When Au<sub>3</sub>Na<sub>4</sub> (space group #65) (biaxial ε<sub>∥</sub> = +1%, (001) plane) is calculated with PBEsol, the longest Au bond length in the first coordination shell is 3.083 Å and the relative change in the (001) interplanar spacing is -0.245 %. When GeSi2N4 (space group Cc) (-3% uniaxial strain along [001]) is calculated with PBE+D3(BJ), the m<sub>e</sub>* is 0.51 m_e. We ran PET-OMAD-S (machine-learned potential) on SnCu<sub>3</sub>Ag<sub>3</sub>Sb (space group #25) (remark: without LO-TO splitting) and found that its maximum zone-center phonon frequency (no LO-TO splitting) is 190 cm-1. When Hg<sub>4</sub>SeTe<sub>3</sub> (space group #215) (under uniaxial strain of -1.2% in the [111] direction) is calculated with Stillinger-Weber (force field), the V/N is 32.1 Å³/atom. We ran HSE06@PBE on GaInO<sub>3</sub> (space group #148) (biaxial ε<sub>∥</sub> = -1.6%, (0001) plane) and found that its calculated direct gap E<sub>g</sub>,dir is 3.567 eV. Measurements on unstrained GaInO3 (β-Ga2O3 type, C2/m) find a band gap of 3.3 eV (approximate). We ran HSE06 on zincblende GaN (space group #216) and found that its calculated direct gap E<sub>g</sub>,dir is 3.042 eV. In the lab, it shows a band gap of 3.23 eV (zincblende, direct, modulated photoreflectance). When MoReSe4 (space group P-6m2) (at 6 GPa) is calculated with PBE+D3(BJ), the density of states within about 0.2 eV of the Fermi energy is 0.468 states/eV per atom. When SrTiO3 (space group P4mm) (on the lattice of BaTiO3) is calculated with PBEsol, the mean NN distance is 2.063 Å and the ⟨d<sub>NN</sub>⟩ (Sr site, 12-fold coordination) is 2.837 Å. When Sn<sub>2</sub>TiZr (space group #31) is calculated with LDA, the density of states within about 0.2 eV of the Fermi energy is 0.381 states/eV per atom. When YScN<sub>2</sub> (space group #10) is calculated with PBE, the calculated band-gap energy is 0.00 eV. When Pb<sub>8</sub>SSe<sub>7</sub> (space group #47) is calculated with HSE06, the calculated band-gap energy is 0.83 eV. We ran r2SCAN on In<sub>3</sub>SrNaP<sub>4</sub> (space group #215) (biaxial ε<sub>∥</sub> = +2%, (001) plane) and found that its calculated direct gap E<sub>g</sub>,dir is 0.478 eV. We ran PBE+U on NiMnCu<sub>2</sub>F<sub>7</sub> (space group #74) and found that its formation energy per atom is -2.06 eV atom⁻¹. When BaMgSn2O6 (space group P4/mmm) is calculated with r2SCAN, the V/N is 13.4 Å³/atom. We ran PET-OMat-S (machine-learned potential) on Ni<sub>5</sub>PdPt<sub>3</sub>Fe<sub>3</sub> (space group #6) (under uniaxial strain of +1.5% in the [100] direction) and found that its strain energy per atom is 1.810 meV/atom and its σ<sub>uniaxial</sub> (tensile > 0) is 2.923 GPa. We ran MACE-MPA-0 (machine-learned potential) on SnIn<sub>2</sub>Cu<sub>2</sub>Sb (space group #115) and found that its stiffness matrix element C44 is 10.17 GPa. When δ-NbN is calculated with LAK, the density of states within about 0.2 eV of the Fermi energy is 0.461 states/eV per atom and the mean Fermi velocity ⟨v<sub>F</sub>⟩ is 8.721 10⁵ m/s. When Sn<sub>4</sub>Ge<sub>3</sub> (space group #12) (at 8 GPa) is calculated with PBE, the density of states within about 0.2 eV of the Fermi energy is 0.453 states/eV per atom. We ran r2SCAN on Ti<sub>2</sub>SnPb<sub>3</sub>O<sub>9</sub> (space group #123) and found that its calculated direct gap E<sub>g</sub>,dir is 2.102 eV. When HgSe2 (space group Pa-3) is calculated with PBE, the density of states within about 0.4 eV of the Fermi energy is 0.272 states/eV per atom. When WTiSi<sub>4</sub> (space group #38) (biaxial ε<sub>∥</sub> = +1.6%, (001) plane) is calculated with SevenNet-0 (machine-learned potential), the V/N is 14.3 Å³/atom. When ZrHfGe<sub>2</sub>O<sub>8</sub> (space group #3) (+1.12% shear, axes [010] and [001]) is calculated with r2SCAN, the mean NN distance is 1.913 Å, the smallest first-neighbour distance of hafnium is 2.015 Å and the longest Hf bond length in the first coordination shell is 2.171 Å. We ran Stillinger-Weber (force field) on HgCd<sub>2</sub>Te<sub>3</sub> (space group #21) (biaxial ε<sub>∥</sub> = +2%, (001) plane) and found that its strain energy per atom is 4.721 meV/atom and its average in-plane stress (σ<sub>xx</sub> + σ<sub>yy</sub>)/2 (tensile > 0) is 1.099 GPa. When FeCo2As2O9 (space group I4cm) is calculated with PBE+U, the calculated E<sub>g</sub> sampled on the k-grid (possibly larger than the full-zone gap, set to 0 when less than 0.1 eV) is 0.11 eV.